{"compound": "amorphous InZnO_x (In/Zn = 2/1)", "system": "O atom (neighbours In at 2.14 Å (which has 5 O), In at 2.17 Å (6 O), In at 2.19 Å (5 O), In at 2.25 Å (5 O); 2.91 Å from the defect) at an O vacancy (charge +2; the missing O was bonded to 2 In and 2 Zn; nearest metals Zn at 2.0 Å, In at 2.2 Å, Zn at 2.3 Å, In at 2.4 Å and In at 3.6 Å)", "method": "LAK ΔSCF on r2SCAN geometries", "remark": "not checked against measurements; a learned potential made the glass; includes a lasting rearrangement of the glass; without the cell's charged background, about 0.2 eV higher per unit of positive charge", "O 1s XPS binding energy shift vs. the mean over O atoms in the defect-free film [eV]": 0.70}
{"compound": "amorphous InGaZnO_x (In/Ga/Zn molar ratio 3/1/1)", "system": "O atom (neighbours Zn at 1.94 Å (which has 3 O), Zn at 2.10 Å (4 O), In at 2.11 Å (5 O), In at 2.12 Å (5 O); 3.13 Å from the defect) at an O vacancy holding one H (charge +1; as H on metal; the missing O was bonded to 3 In and 1 Zn; nearest metals In at 2.1 Å, In at 2.2 Å, Zn at 2.6 Å, In at 2.7 Å and Zn at 2.9 Å)", "method": "LAK ΔSCF on r2SCAN geometries", "remark": "not checked against measurements; a learned potential made the glass; without the cell's charged background, about 0.2 eV higher per unit of positive charge", "O 1s XPS binding energy shift vs. the mean over O atoms in the defect-free film [eV]": 0.48}
{"compound": "amorphous InGaZnO_x (In/Ga/Zn molar ratio 1/3/6)", "system": "O atom (neighbours Ga at 1.84 Å (which has 4 O), Zn at 1.91 Å (4 O), Zn at 1.96 Å (4 O); 3.57 Å from the defect) at an O vacancy holding one H (charge -1; as H on metal; the missing O was bonded to 2 Ga and 1 Zn; nearest metals Ga at 1.7 Å, Zn at 1.9 Å, Ga at 2.5 Å, Zn at 3.2 Å and Ga at 3.3 Å)", "method": "LAK ΔSCF on r2SCAN geometries", "remark": "not checked against measurements; a learned potential made the glass; it may ionize in a larger cell; metals trap two of the electrons, and in HSE06 such forms are almost never as stable as charge +1; without the cell's charged background, about 0.2 eV higher per unit of positive charge", "O 1s XPS binding energy shift vs. the mean over O atoms in the defect-free film [eV]": -0.68}
{"compound": "Al2O3 on (0001) 4H-SiC", "system": "O atom (bonded to 2 Al at 1.71 to 1.77 Å with an angle of 111°; 4.7 Å from the defect's centre; 3.1 Å into the amorphous Al2O3 from the interface at the Si face (0001) of 4H-SiC) at interstitial H (charge -1; 2.9 Å into the amorphous Al2O3 from the interface at the Si face (0001) of 4H-SiC) in a stack", "method": "r2SCAN ΔSCF on HSE06 geometries", "remark": "atoms' shifts narrowly missed their lab check; one small model of the interface; includes a wider rearrangement of the stack", "O 1s core-level shift with respect to the mean binding energy in the interior of a-Al2O3 without the defect [eV]": -2.08}
{"compound": "amorphous InGaZn4O7 with an amorphous HfO2 overlayer", "system": "O atom (bonded to 2 Zn at 2.04 to 2.12 Å, 1 Hf at 2.06 Å and 1 In at 2.34 Å; 2.3 Å from the defect's centre; 1.0 Å into the amorphous InGaZn4O7 from the interface) at an O vacancy (charge 0; 0.6 Å into the amorphous InGaZn4O7 from the interface) in a stack", "method": "PBEsol ΔSCF on HSE06 geometries", "remark": "atoms' shifts narrowly missed their lab check; one small model of the interface", "O 1s core-level shift with respect to the mean binding energy in the interior of a-InGaZn4O7 without the defect [eV]": -0.64, "O 1s initial-state shift with respect to the average binding energy in the interior of the amorphous InGaZn4O7 without the defect [eV]": -0.47, "final-state relaxation component of the oxygen 1s photoemission shift from the average line inside the amorphous InGaZn4O7 before the defect is introduced [eV]": -0.17}
{"compound": "Ge(001) with an overlayer of Al2O3", "system": "O atom (bonded to 2 Al at 1.80 to 1.96 Å and 1 Ge at 1.89 Å; 2.1 Å from the defect's centre; 1.8 Å into the amorphous Al2O3 from the interface) at a Ge dangling bond (backed by three Ge) with added F (charge 0; 0.4 Å into the amorphous Al2O3 from the interface) in a stack", "method": "PBEsol ΔSCF on HSE06 geometries", "remark": "atoms' shifts narrowly missed their lab check; one small model of the interface; the defect has rebonded away from its first site", "EB(O 1s, with defect) − EB(O 1s, same atom without defect) [eV]": 0.09, "O 1s binding-energy shift excluding final-state screening, vs. the same atom with no defect [eV]": 0.81, "contribution of final-state screening to the oxygen 1s XPS shift compared with the same atom without the defect [eV]": -0.72}
{"compound": "o-Hf0.5Zr0.5O2(100) on a-SiO2", "system": "O atom (bonded to 1 Si at 1.60 Å and 1 Hf at 2.03 Å with an angle of 100°; 4.4 Å from the defect's centre; 0.7 Å into the amorphous SiO2 from the interface) at an O vacancy (charge 0; 0.6 Å into the amorphous SiO2 from the interface) in a stack", "method": "r2SCAN ΔSCF on HSE06 geometries", "remark": "atoms' shifts narrowly missed their lab check; one small model of the interface; the alloy is an ordered stand-in; includes a wider rearrangement of the stack; includes this model's interface dipole", "oxygen 1s binding-energy shift relative to the mean line inside defect-free orthorhombic Hf0.5Zr0.5O2 [eV]": -0.26}
{"compound": "bixbyite Y2O3", "system": "defect pair of a Ca substitutional on Y and a Si substitutional on Y, charge 0, on the Y site with 6 O at 2.25 to 2.33 Å, atom: O with 1 Si at 1.67 Å, 2 Y at 2.53 to 2.55 Å and 1 Ca at 2.78 Å, 1.7 Å from the defect", "method": "r2SCAN ΔSCF", "remark": "such values missed their lab check", "O 1s core-level shift (CLS) referenced to the ideal bulk crystal [eV]": 0.76, "initial-state component of the oxygen 1s XPS chemical shift, referenced to the defect-free host [eV]": 0.37, "final-state relaxation contribution to the O 1s BE shift from the perfect-lattice value [eV]": 0.39}
{"compound": "amorphous In-Ga-Zn oxide (In:Ga:Zn = 1:4:1)", "system": "O atom (neighbours Ga at 1.82 Å (which has 4 O), Ga at 1.98 Å (5 O), In at 2.22 Å (5 O)), defect-free, quenched sample 7", "method": "LAK ΔSCF on r2SCAN geometries", "remark": "not checked against measurements; a learned potential made the glass", "O 1s XPS binding energy shift vs. the mean over O atoms in the defect-free film [eV]": -0.26}
{"compound": "amorphous In-Ga-Zn oxide (In:Ga:Zn = 10:1:1)", "system": "O atom (of a hydroxyl; neighbours In at 2.30 Å (which has 6 O), In at 2.31 Å (6 O); H at 0.975 Å; 0.98 Å from the defect) at interstitial H (charge -1; as a hydroxyl; nearest metals In at 2.7 Å, In at 2.8 Å, Zn at 2.9 Å, In at 3.2 Å and In at 3.3 Å)", "method": "HSE06 ΔSCF on r2SCAN geometries", "remark": "a learned potential made the glass; it may ionize in a larger cell; metals trap two of the electrons, and in HSE06 such forms are almost never as stable as charge +1; without the cell's charged background, about 0.2 eV higher per unit of positive charge", "O 1s XPS binding energy shift vs. the mean over O atoms in the defect-free film [eV]": 0.84}
{"compound": "amorphous InZnO_x (In/Zn = 1/5)", "system": "O atom (neighbours Zn at 1.90 Å (which has 4 O), Zn at 2.02 Å (3 O), In at 2.10 Å (6 O), In at 2.37 Å (4 O); 3.08 Å from the defect) at an O vacancy holding one H (charge -1; as H on metal; the missing O was bonded to 4 Zn; nearest metals Zn at 1.9 Å, Zn at 1.9 Å, Zn at 2.0 Å, Zn at 2.5 Å and In at 3.0 Å)", "method": "r2SCAN ΔSCF", "remark": "not checked against measurements; a learned potential made the glass; it may ionize in a larger cell; metals trap two of the electrons, and in HSE06 such forms are almost never as stable as charge +1; without the cell's charged background, about 0.2 eV higher per unit of positive charge", "O 1s XPS binding energy shift vs. the mean over O atoms in the defect-free film [eV]": -0.75}
{"compound": "zircon (ZrSiO4)", "system": "defect pair of an Y substitutional on Zr and an interstitial H atom, charge 0, atom: O with 1 H at 0.99 Å, 1 Si at 1.70 Å, 1 Zr at 2.33 Å and 1 Y at 2.52 Å, 1.0 Å from the defect", "method": "PBEsol ΔSCF on r2SCAN geometries", "remark": "such values missed their lab check", "O 1s core-level shift (CLS) referenced to the ideal bulk crystal [eV]": 2.25}
{"compound": "Si(001) with an overlayer of HfO2", "system": "O atom (bonded to 2 Si at 1.62 to 1.70 Å with an angle of 133°; 1.6 Å from the defect's centre; 0.1 Å into the Si from the interface) at a Si dangling bond (backed by two Si and one O) (charge +1; 0.9 Å into the Si from the interface) in a stack", "method": "PBEsol ΔSCF on HSE06 geometries", "remark": "atoms' shifts narrowly missed their lab check; one small model of the interface", "EB(O 1s, with defect) − EB(O 1s, same atom without defect) [eV]": 0.39, "O 1s binding-energy shift excluding final-state screening, vs. the same atom with no defect [eV]": 0.80, "contribution of final-state screening to the oxygen 1s XPS shift compared with the same atom without the defect [eV]": -0.41}
{"compound": "amorphous In-Zn oxide (In:Zn = 1:3)", "system": "O atom (neighbours Zn at 1.94 Å (which has 4 O), Zn at 1.98 Å (4 O), In at 2.14 Å (5 O), In at 2.49 Å (6 O); 2.4 Å from the defect) at interstitial H (charge -1; as H on metal; nearest metals Zn at 1.7 Å, In at 1.9 Å, Zn at 2.2 Å, In at 2.5 Å and Zn at 2.9 Å)", "method": "r2SCAN ΔSCF", "remark": "not checked against measurements; a learned potential made the glass; usually not the lowest form at this charge; without the cell's charged background, about 0.2 eV higher per unit of positive charge", "O 1s XPS binding energy shift vs. the mean over O atoms in the defect-free film [eV]": -0.50}
{"compound": "amorphous InGaZnO_x (In/Ga/Zn molar ratio 2/1/3)", "system": "O atom (neighbours Zn at 1.95 Å (which has 5 O), In at 2.08 Å (5 O), In at 2.10 Å (5 O); 2.4 Å from the defect) at interstitial H (charge -1; as H on metal; nearest metals In at 1.9 Å, In at 2.5 Å, In at 2.5 Å, Zn at 2.5 Å and Ga at 2.7 Å)", "method": "r2SCAN ΔSCF", "remark": "not checked against measurements; a learned potential made the glass; usually not the lowest form at this charge; without the cell's charged background, about 0.2 eV higher per unit of positive charge", "O 1s XPS binding energy shift vs. the mean over O atoms in the defect-free film [eV]": -0.70}
{"compound": "clean (111) surface of copper", "system": "O atom (bonded to C; one of 3 alike) of intact adsorbed Co(CO)3(NO), coverage 1.14 per nm²", "method": "r2SCAN ΔSCF on r2SCAN+rVV10 geometries", "remark": "not checked against measurements", "ΔBE(O 1s) vs. O bonded to C in Co(CO)3(NO)(g) (adsorbate-free surface work function Φ added) [eV]": -2.88, "O 1s BE shift, initial-state part (adsorbate-free surface WF added, reference: O bonded to C in gas-phase Co(CO)3(NO)) [eV]": -0.25, "O 1s BE shift due to final-state effects, referenced to O bound to C in Co(CO)3(NO) vapor (WF of the adsorbate-free surface added to the BE) [eV]": -2.63}